DFT results

1. LiAgAl2Te4 (Pc): a photovoltaic cell's simulation (drift-diffusion, with HSE06's gap and AMSET on r2SCAN's bands) cell efficiency under the laser at 450 nm 53.8 %, fill factor under the laser at 450 nm 83 %, short-circuit current per watt under the laser at 450 nm 317 mA/W, open-circuit voltage under the laser at 450 nm 2.04 V
2. Sr2La2FeTi3SiN7 (P21/m), double counting: fixed, bands: pbesol, kelvin: 600: PBEsol+DMFT at 600 K with a fixed double counting, paramagnetic paramagnet's gap by DMFT 0.0 eV, mass enhancement by DMFT 2.35, electronic heat capacity coefficient γ by DMFT, per formula unit 23.3 mJ/(mol K²), paramagnet's largest lasting local moment along one axis by DMFT 1.11 μB, largest instantaneous local moment along one axis by DMFT 2.00 μB
3. Cs3K2GeO3(NH)(NH2) (Pc): r²SCAN net magnetic moment 0.00 μB per atom
4. MgPdV2O6 (P-1): r2SCAN+U formation energy -2.12 eV per atom